LiBaIrF6 [F-43m] by r²SCAN → atomic volume 14.3 Å3/atom
Sn<sub>5</sub>Se<sub>7</sub> [C2/m] by r2SCAN+rVV10 → atomic volume 26.8 Å3/atom
alpha-KrF2 [I4/mmm] by rev-vdW-DF2 → calculated density 3.55 g cm⁻³ [experiment: KrF2 (tetragonal): density 3.24 g/cm³ (298 K)]
Pb<sub>7</sub>Bi<sub>4</sub>Te<sub>13</sub> [P-1] by r2SCAN+rVV10 → calculated energy gap 0.81 eV
stolzite (PbWO<sub>4</sub>), (101) face by r2SCAN+U → specific surface energy 0.33 J/m^2
BeSeO<sub>4</sub> [P3<sub>1</sub>21] by r²SCAN → electronic contribution to the dielectric constant from r2SCAN 2.86
BeSc<sub>2</sub>Se<sub>4</sub> [Pnma], temperature: 300 by Boltzmann equation in r2SCAN → orientationally averaged κ<sub>lat</sub> at room temperature from r2SCAN 5.08 W m-1 K-1, smallest eigenvalue of the κ<sub>L</sub> tensor at room temperature (r2SCAN-BTE) 4.19 W m-1 K-1, lattice thermal conductivity anisotropy ratio κ<sub>max</sub>/κ<sub>min</sub> at room temperature (BTE, r2SCAN) 1.41, r2SCAN average phonon linewidth-to-frequency ratio at room temperature 1.2 %, relative coherence contribution to the lattice thermal conductivity at room temperature (BTE, r2SCAN) 5.22 %
Ti3S4 [P-3m1] by r²SCAN → rms group velocity of electrons at the Fermi energy 1.80 10⁵ m/s, plasma frequency along the a axis 2.15 eV, b-axis plasma frequency 2.15 eV, ħω_p,c 2.22 eV, r2SCAN mean in-plane plasma frequency ω<sub>p</sub>,∥ 2.15 eV